DFT results

Task: estimate the transition-state theory on ωB97M-V//r2SCAN+rVV10 with a CCSD(T) cluster correction result for the etch step (*O)3SiF + FNO(g) → (*O)2SiF2 + *ONO (FNO breaking the Si-O back bond) on α-cristobalite SiO2(101) with 4.9 single silanols per nm² (1.63 nm² cell) (remark: r2SCAN+rVV10 missed its lab check on barriers; a lower path may exist).
Answer: log10 r (r in s⁻¹ per free site) from the gas phase at 1 Torr, 25 °C -8.4, log10 r (r in s⁻¹ per free site) from the gas phase at 1 Torr, 250 °C -4.5, log10 r (r in s⁻¹ per free site) from the gas phase at 1 Torr, 600 °C -2.2, log10 of the rate constant (s⁻¹) from the adsorbed state at 25 °C -5.0, log10 of the rate constant (s⁻¹) from the adsorbed state at 250 °C 1.9 and log10 of the rate constant (s⁻¹) from the adsorbed state at 600 °C 5.6

Q: What does transition-state theory on RPBE//r2SCAN+rVV10 give for the reaction Si3H8(g) + H* → SiH3* + Si2H6(g) (exchange with a surface group; the molecule's Si atom gives one of its own H atoms to the leaving group, and takes the surface's) at a surface Si atom on Si(001)-2x1:H (surface cell area 2.36 nm²) (remark: not checked against measurements)?
A: The log10 r (r in s⁻¹ per free site), from the gas phase at 1 Torr and 400 °C is -14.5, the log10 r (r in s⁻¹ per free site), from the gas phase at 1 Torr and 600 °C is -10.9, the log10 r (r in s⁻¹ per free site), from the gas phase at 1 Torr and 800 °C is -8.5 and the log10 r (r in s⁻¹ per free site), from the gas phase at 1 Torr and 1000 °C is -6.9.

Q: What does transition-state theory on RPBE//r2SCAN+rVV10 give for the etch step HF(g) → F (on 1 In) + H (on 1 As) (HF splitting its H-F bond, starting over In and As) on bare In0.5Ga0.5As(110) (1.46 nm² cell) (remark: not checked against measurements; the alloy is an ordered stand-in)?
A: The log₁₀ of the barrier-crossing rate (s⁻¹ per free site) from the gas phase at 250 °C and 1 Torr is 2.8, the log₁₀ of the barrier-crossing rate (s⁻¹ per free site) from the gas phase at 600 °C and 1 Torr is 2.9, the log10 of the rate constant in s⁻¹ for reaction from the adsorbed state at 25 °C is 8.2 and the log10 of the rate constant in s⁻¹ for reaction from the adsorbed state at 250 °C is 9.9.

Task: estimate the transition-state theory on RPBE//r2SCAN+rVV10 result for the reaction Si2H6(g) → SiH3* + SiH3* (dissociative adsorption; SiH3 goes to the Si atom and SiH3 to the Ge atom) at the two atoms of one dimer (bare Si and bare Ge) on otherwise H-covered Si0.75Ge0.25(001)-2×1, strained to the lattice of Si (−1.0%) (2.36 nm² cell) (remark: r2SCAN+rVV10 missed its lab check on barriers; one random arrangement of the alloy).
Answer: log10 r (r in s⁻¹ per free site), from the gas phase at 1 Torr and 400 °C -5.0, log10 r (r in s⁻¹ per free site), from the gas phase at 1 Torr and 600 °C -3.3, log10 r (r in s⁻¹ per free site), from the gas phase at 1 Torr and 800 °C -2.2 and log10 r (r in s⁻¹ per free site), from the gas phase at 1 Torr and 1000 °C -1.5

Q: What does transition-state theory on RPBE//r2SCAN+rVV10 give for the etch step (*N)2(*NH)Si(OH) + HF(g) → (*N)2SiF(OH)···*NH2 (HF adding across the Si-N back bond (to *NH)) on β-Si3N4(0001) with 6.0 NH2 and 6.0 NH per nm² (1.50 nm² cell) (remark: r2SCAN+rVV10 missed its lab check on barriers; a higher saddle may lie on the way)?
A: The log₁₀ of the barrier-crossing rate (s⁻¹ per free site) from the gas phase at 25 °C and 1 Torr is -19.2, the log₁₀ of the barrier-crossing rate (s⁻¹ per free site) from the gas phase at 250 °C and 1 Torr is -9.9, the log₁₀ of the barrier-crossing rate (s⁻¹ per free site) from the gas phase at 600 °C and 1 Torr is -5.0, the log10 of the rate constant in s⁻¹ for reaction from the adsorbed state at 25 °C is -16.3, the log10 of the rate constant in s⁻¹ for reaction from the adsorbed state at 250 °C is -4.1 and the log10 of the rate constant in s⁻¹ for reaction from the adsorbed state at 600 °C is 2.4.

Task: estimate the transition-state theory on HSE06-D3(BJ)//r2SCAN+rVV10 result for the etch step CHF3(g) → CF2 (near the surface, with no covalent bond to it) + F (on 1 Sn) + H (on 1 O) (CHF3 breaking its C-F bond) on clean (110) face of SnO₂ in the tetragonal rutile structure (1.29 nm² supercell) (remark: not checked against measurements; sensitive to the slab's thickness).
Answer: log₁₀ of the barrier-crossing rate (s⁻¹ per free site) from the gas phase at 25 °C and 1 Torr 0.7, log₁₀ of the barrier-crossing rate (s⁻¹ per free site) from the gas phase at 250 °C and 1 Torr 1.2, log₁₀ of the barrier-crossing rate (s⁻¹ per free site) from the gas phase at 600 °C and 1 Torr 1.7, log10 of the rate constant in s⁻¹ for reaction from the adsorbed state at 25 °C 2.5, log10 of the rate constant in s⁻¹ for reaction from the adsorbed state at 250 °C 7.0 and log10 of the rate constant in s⁻¹ for reaction from the adsorbed state at 600 °C 9.4

Q: What does transition-state theory on rev-vdW-DF2//r2SCAN+rVV10 give for the etch step *TiF2 + HF(g) → *TiF2-F + H (on 1 O) (HF splitting its H-F bond; once the site has reacted with 2 HF) on bare anatase TiO2(101) (1.16 nm² cell) (remark: not checked against measurements; a lower path may exist)?
A: The log10 r (r in s⁻¹ per free site) from the gas phase at 1 Torr, 25 °C is 3.7, the log10 r (r in s⁻¹ per free site) from the gas phase at 1 Torr, 250 °C is 3.1, the log10 r (r in s⁻¹ per free site) from the gas phase at 1 Torr, 600 °C is 2.9, the log10 of the rate constant (s⁻¹) from the adsorbed state at 25 °C is 4.3, the log10 of the rate constant (s⁻¹) from the adsorbed state at 250 °C is 7.8 and the log10 of the rate constant (s⁻¹) from the adsorbed state at 600 °C is 9.7.

Q: What does transition-state theory on rev-vdW-DF2//r2SCAN+rVV10 give for the reaction SiH3CH3(g) → SiH2CH3* + H* (dissociative adsorption) at the two atoms of one dimer (bare Ge and bare Ge) on bare Si₀.₅Ge₀.₅(001)-2×1 surface, epitaxially strained to silicon (−2.0%) (surface cell area 2.36 nm²) (remark: r2SCAN+rVV10 missed its lab check on barriers; one random arrangement of the alloy)?
A: The log10 r (r in s⁻¹ per free site), from the gas phase at 1 Torr and 400 °C is 0.1, the log10 r (r in s⁻¹ per free site), from the gas phase at 1 Torr and 600 °C is 0.7, the log10 r (r in s⁻¹ per free site), from the gas phase at 1 Torr and 800 °C is 1.1, the log10 r (r in s⁻¹ per free site), from the gas phase at 1 Torr and 1000 °C is 1.4, the log10 of the rate constant in s⁻¹ from the adsorbed state at 400 °C is 7.8 and the log10 of the rate constant in s⁻¹ from the adsorbed state at 600 °C is 8.9.

Q: What does transition-state theory on HSE06-D3(BJ)//r2SCAN+rVV10 give for the reaction H(g) + H* → H2(g) (abstraction by a radical) at a surface N adatom on H-terminated GaN(0001)-(2×2) with N adatoms (surface cell area 1.05 nm²) (remark: r2SCAN+rVV10 missed its lab check on barriers)?
A: The log10 r (r in s⁻¹ per free site), from the gas phase at 1 Torr and 700 °C is 3.4, the log10 r (r in s⁻¹ per free site), from the gas phase at 1 Torr and 900 °C is 3.8 and the log10 r (r in s⁻¹ per free site), from the gas phase at 1 Torr and 1100 °C is 4.1.

Task: estimate the transition-state theory on r2SCAN+rVV10 result for the ligand transfer F* + SiCl4 → Cl* + SiFCl3, which hands Cl to a top Al atom (originally bonded to 5 F) on surface site with coordination number 5 on α-AlF₃(01-12) (surface unit cell of 1.92 nm²) (remark: this method missed its lab check on barriers; the products lie above the transition state).
Answer: log10 r (r in s⁻¹ per free site) from the gas phase at 1 Torr, 150 °C 4.5, log10 r (r in s⁻¹ per free site) from the gas phase at 1 Torr, 250 °C 3.7, log10 r (r in s⁻¹ per free site) from the gas phase at 1 Torr, 350 °C 3.2, log10 of the rate constant (s⁻¹) from the adsorbed state at 150 °C 8.6, log10 of the rate constant (s⁻¹) from the adsorbed state at 250 °C 9.2 and log10 of the rate constant (s⁻¹) from the adsorbed state at 350 °C 9.6

Q: What does transition-state theory on HSE06-D3(BJ)//r2SCAN+rVV10 give for the reaction Al(CH3)3(g) + H* → Al(CH3)2* + CH4(g) (exchange with a surface group; the molecule's C atom bonds to the surface group's H atom, and the rest of the molecule stays on the surface) at a surface Al atom on H-covered (0001) surface of AlN (fractional H surface coverage 0.75, slab supercell with 1.00 nm² surface area per side) (remark: not checked against measurements; other bonds change too)?
A: The log10 r (r in s⁻¹ per free site), from the gas phase at 1 Torr and 1100 °C is -0.3, the log10 r (r in s⁻¹ per free site), from the gas phase at 1 Torr and 1350 °C is -0.3 and the log10 r (r in s⁻¹ per free site), from the gas phase at 1 Torr and 1600 °C is -0.3.

Task: estimate the transition-state theory on RPBE//r2SCAN+rVV10 result for the reaction Al(CH3)3(g) → Al(CH3)2* + CH3* (dissociative adsorption) at the two atoms of one dimer (bare As and bare As) on clean GaAs(001)-c(4×4)β surface (the block's central dimer, A_cell = 1.28 nm²) (remark: r2SCAN+rVV10 missed its lab check on barriers).
Answer: log10 r (r in s⁻¹ per free site), from the gas phase at 1 Torr and 400 °C -13.6, log10 r (r in s⁻¹ per free site), from the gas phase at 1 Torr and 550 °C -11.1 and log10 r (r in s⁻¹ per free site), from the gas phase at 1 Torr and 700 °C -9.3

Q: What does transition-state theory on r2SCAN+rVV10 give for the reaction SiH2Cl2(g) + H* → SiHCl2* + H2(g) (exchange with a surface group; the two bonds swap partners) at a surface Ge atom on hydrogen-terminated Ge(111) surface (surface cell area 1.25 nm²) (remark: not checked against measurements)?
A: The log10 r (r in s⁻¹ per free site), from the gas phase at 1 Torr and 300 °C is -15.6, the log10 r (r in s⁻¹ per free site), from the gas phase at 1 Torr and 400 °C is -13.0, the log10 r (r in s⁻¹ per free site), from the gas phase at 1 Torr and 500 °C is -11.0, the log10 of the rate constant in s⁻¹ from the adsorbed state at 300 °C is -6.3 and the log10 of the rate constant in s⁻¹ from the adsorbed state at 400 °C is -3.5.

Task: estimate the transition-state theory on HSE06-D3(BJ)//r2SCAN+rVV10 result for the reaction SiH2Cl2(g) + H* → SiH2Cl* + HCl(g) (exchange with a surface group; the two bonds swap partners) at a surface Si atom on H-covered 4H-SiC(0001) (0.98 nm² cell) (remark: not checked against measurements).
Answer: log10 r (r in s⁻¹ per free site), from the gas phase at 1 Torr and 1100 °C -7.2, log10 r (r in s⁻¹ per free site), from the gas phase at 1 Torr and 1350 °C -5.7 and log10 r (r in s⁻¹ per free site), from the gas phase at 1 Torr and 1600 °C -4.5

Task: estimate the transition-state theory on RPBE//r2SCAN+rVV10 result for the reaction SiH4(g) → SiH3* + H* (dissociative adsorption; SiH3 goes to the In adatom and H to the In rest atom) at an adatom and the nearest rest atom (bare In and bare In) on clean InN(0001)-2×2 with In adatoms (1.30 nm² cell) (remark: r2SCAN+rVV10 missed its lab check on barriers; its electronic state is in doubt; other bonds change too).
Answer: log10 r (r in s⁻¹ per free site), from the gas phase at 1 Torr and 400 °C -1.0, log10 r (r in s⁻¹ per free site), from the gas phase at 1 Torr and 550 °C -0.4 and log10 r (r in s⁻¹ per free site), from the gas phase at 1 Torr and 700 °C 0.1